Calculated properties

Task: estimate the r2SCAN result for a single arsenic impurity atom in hexagonal Ni2P (remark: it replaces P).
Answer: solution enthalpy at the solid solubility limit 0.35 eV and solute-induced volume change 4.2 Å³ per solute atom

Q: What does r2SCAN give for a single aluminum impurity atom in Sn2Ag2Ba (I4/mmm) (remark: it replaces Ag)?
A: The solution enthalpy at the solid solubility limit is 0.10 eV and the solute-induced volume change is 0.3 Å³ per solute atom.

Task: estimate the r2SCAN result for a dilute Ga solute in ScPdGe (P-62m) (remark: it replaces Ge).
Answer: solution enthalpy at the solid solubility limit -0.34 eV and solute-induced volume change -0.2 Å³ per solute atom

Task: estimate the r2SCAN result for a single magnesium impurity atom in orthorhombic CoMnSi (Pnma) (remark: it replaces Mn).
Answer: solution enthalpy at the solid solubility limit 0.59 eV and solute-induced volume change 3.7 Å³ per solute atom

Task: estimate the r2SCAN result for a single hafnium impurity atom in In3CoY8 (P63mc) (remark: it replaces Y).
Answer: solution enthalpy at the solid solubility limit 0.95 eV, solute-induced volume change -9.7 Å³ per solute atom and magnetic moment of the solute atom 0.1 μ_B

Q: What does r2SCAN give for a single rhodium impurity atom in NiCrP (Pnma) (remark: it replaces Cr)?
A: The solution enthalpy at the solid solubility limit is 0.24 eV and the solute-induced volume change is -0.5 Å³ per solute atom.

Task: estimate the r2SCAN result for dilute O_N in antiperovskite InTi3N.
Answer: solution enthalpy at the solid solubility limit 0.33 eV and solute-induced volume change 0.5 Å³ per solute atom

Q: What does r2SCAN give for a single phosphorus impurity atom in anti-CdI2-type Ta2C (remark: it replaces C)?
A: The solution enthalpy at the solid solubility limit is 2.37 eV and the solute-induced volume change is 8.8 Å³ per solute atom.